Computed values

| crystal | space group | case | method | remark | result | experimental value |
|---|---|---|---|---|---|---|
| ZrGa2-type TiAl₂ | - | (010) slab, 12.2-Å-thick slab | PBEsol | - | electron work function 4.3 eV | - |
| PdNiSi₂ | Pmc2₁ | (010) slab, 11.7-Å-thick slab | PBEsol | - | average nearest-neighbour interatomic distance 2.325 Å; film thickness t from the outermost nuclear positions 10.51 Å; min. internuclear distance 2.282 Å | - |
| CaCN2 | R-3m | neutral Cu interstitial, 32-atom cell | r2SCAN | - | maximum host-atom displacement 0.151 Å | - |
| Cu3TaSe2S2 | Cmm2 | - | PBEsol | - | εs 7 | - |
| LaCoSi | P4/nmm | (100) slab, 4.0-Å-thick slab | LDA | doubtful: it includes the strain energy of another functional's geometry | surface energy σ 1.5 J/m^2 | - |
| wurtzite copper(I) chloride | - | (11-20) slab, 9.3-Å-thick slab | PBEsol | - | VBM depth below vacuum 5.2 eV | - |
| alpha-Sn | Fd-3m | (110) surface, 11.8 Å film, hydrogen-capped | AM05 | - | calculated band-gap energy 0.3 eV | bulk Sn (α, Fd-3m): band gap = 0.0 eV (0 K) |
| ordered CuTe₀.₅Se₀.₅ | P-6m2 | - | PBEsol | - | N(E) within ~0.2 eV of EF 0.580 states/eV per atom | - |
| Mo (molybdenum) | Im-3m | (001) slab, 7.9-Å-thick slab | WC | doubtful: it includes the strain energy of another functional's geometry | surface energy σ 3.6 J/m^2 | Mo (bcc, Im-3m): mean surface energy = 2.2 J/m² |
| Cd5Hg2ZnSe8 | P1 | - | PBEsol | - | calculated E_LUMO − E_HOMO 0.140 eV | - |
| MnZnO₂ | P-6m2 | (11-20) slab, 5.3-Å-thick slab | PBEsol | not the ground state | average nearest-neighbour interatomic distance 1.990 Å; film thickness t from the outermost nuclear positions 3.499 Å; min. internuclear distance 1.955 Å | - |
| ordered CdTe₀.₂₅S₀.₇₅ | P-43m | - | PET-MAD-S 1.6 (machine-learned potential) | - | highest Gamma-point phonon wavenumber of the calculated cell 263.9 1/cm; formation energy referenced to the F-43m phases of CdTe and CdS 31.21 meV atom⁻¹ | - |
| Li₂SnF₆ (lithium hexafluorostannate) | P-31m | (10-10) slab, 17.5-Å-thick slab | HSE06 | - | electron affinity χ 2.8 eV | - |
| marcasite-type OsAs₂ | - | Ge on the As site, sublattice concentration 1/16 | rev-vdW-DF2 | doubtful: it includes the strain energy of another functional's geometry | substitution energy 0.8 eV | - |
| CrFe₂ | Fmmm | - | PBEsol | not the ground state | lattice parameter a 2.833 Å; b lattice parameter 3.887 Å; c lattice constant 11.83 Å; ρ_calc 8.345 g/cm³; average nearest-neighbour interatomic distance 2.405 Å; min. internuclear distance 2.405 Å | - |
| MnFeTe₂ | P-3m1 | (11-20) slab, 8.3-Å-thick slab | PBE | - | surface energy σ 0.6 J/m^2 | - |
| HfMoN₂ | P-6m2 | C on the N site, C doping level: 5.56% | PBE | - | lattice parameter a 3.007 Å; c lattice constant 5.561 Å; mean dopant–neighbour distance over the 6 closest atoms 2.211 Å; atomic volume change ΔΩ/Ω0 0.173 % | - |
| NaLiH₄N₂ | Fdd2 | (010) slab, 8.4-Å-thick slab | PBEsol | - | VBM depth below vacuum 4.0 eV | - |
| ZnCd₂S₃ | Cmc2₁ | - | PBEsol | - | mean high-frequency relative permittivity 6.197; zero-frequency electronic refractive index (directional average) 2.490 | - |
| L10 NiPt | - | (110) slab, 9.5-Å-thick slab | PET-OMat-S (machine-learned potential) | - | surface energy σ 2.1 J/m^2 | - |
| SnPbSi₃Ge₅ | Cm | - | PBE | - | N(E) within ~0.4 eV of EF 0.096 states/eV per atom; formation energy referenced to the Cm phases of Sn₂Si₃Ge₅ and Pb₂Si₃Ge₅ 1.837 meV atom⁻¹ | - |
| Nb (niobium) | Im-3m | (111) slab, 3.8-Å-thick slab | PBEsol | - | electron work function 3.9 eV | work function = 4.36 eV (bcc, single crystal, (111) face) |
| LaLuAl₂O₆ | Imm2 | - | PBE | - | electron effective mass 0.88 m0 | - |
| ScInO₃ | P6₃/mmc | neutral In vacancy defect, cell size N_atoms = 30 | r2SCAN | - | calculated widest band gap in the vicinity of the Fermi level 2.902 eV; calculated E_LUMO − E_HOMO 0.000 eV | - |
| ordered Zr₀.₅Ti₀.₅Si | Pmn2₁ | (100) slab, 5.6-Å-thick slab | PBE | - | surface energy σ 1.8 J/m^2 | - |
| Cd₃Se₂Te | P3m1 | - | PET-OMat-S (machine-learned potential) | - | volume per atom 32 Å³ per atom | - |
| VB | Fm-3m | - | PBEsol | - | N(E) within ~0.4 eV of EF 0.279 states/eV per atom | - |
| SnBiSbTe₄ | R3m | - | r2SCAN+rVV10 | - | volume per atom 33 Å³ per atom | - |
| CuPt-ordered GaP₀.₅As₀.₅ | R3m | - | PBE | - | lattice parameter a 3.977 Å; c lattice constant 19.49 Å; ρ_calc 4.578 g/cm³; average nearest-neighbour interatomic distance 2.411 Å; min. internuclear distance 2.385 Å | - |
| beta-magnesium chloride | - | atomically thin sheet, 2-layer-thick film | rSCAN | - | calculated band-gap energy 6.7 eV | bulk MgCl2 (R-3m): band gap = 9.2 eV |
| FeCoNi | Imm2 | - | EAM (force field) | - | lowest Γ-point phonon frequency excluding acoustic modes (imaginary reported as negative) 154.7 1/cm | - |
| GeBiSbSe4 | R3m | sheet, 2 layers | HSE06 | doubtful: the step to a band edge, which was taken from another method's bands, may not hold here | calculated band-gap energy 0.0 eV | - |